{"compound": "hexagonal close-packed nickel", "system": "(10-10) surface, 12.7 Å film", "method": "DFT (PBEsol)", "work function Φ [eV]": 5.10, "measured": "Ni (Fm-3m): work function = 5.01 eV (outgassed surface, photoelectric threshold)"}
{"compound": "rock-salt hafnium nitride", "system": "(001) surface, 13.5 Å film", "method": "RPBE", "work function Φ [eV]": 2.08, "measured": "HfN (Fm-3m): work function = 3.7 eV"}
{"compound": "full-Heusler NbFe2Al", "space_group": "Fm-3m", "system": "(110) surface, 10.5 Å film", "method": "DFT (PBE)", "remark": "doubtful", "work function Φ [eV]": 4.49}
{"compound": "zinc-blende hafnium carbide", "space_group": "F-43m", "system": "(110) surface, 8.8 Å film", "method": "DFT (PBEsol)", "remark": "doubtful", "work function Φ [eV]": 3.10, "measured": "HfC (Fm-3m): work function = 3.4 eV"}